| Crystal | Symmetry | System | Method | Remark | Energy of formation [eV] |
|---|---|---|---|---|---|
| RbMgBiCl₆ | P312 | neutral chlorine monovacancy (V_Cl), 27-atom supercell, referenced to the pure elements | DFT (r2SCAN) | - | 3.03 |
| TiNbAlN | P-6m2 | neutral titanium monovacancy (V_Ti), 32-atom supercell, referenced to the pure elements | PET-OMat-S (machine-learned potential) | - | 3.04 |
| CrFe₂Pt₉ | P4/mmm | neutral iron monovacancy (V_Fe), 48-atom supercell, referenced to the pure elements | SevenNet-l3i5 (machine-learned potential) | not the ground state | 1.33 |
| TaNb₂Mn₃ | P4/mmm | neutral niobium-on-tantalum antisite (Nb_Ta), 24-atom supercell, referenced to the pure elements | AM05 | doubtful: it includes the strain energy of another functional's geometry | 0.29 |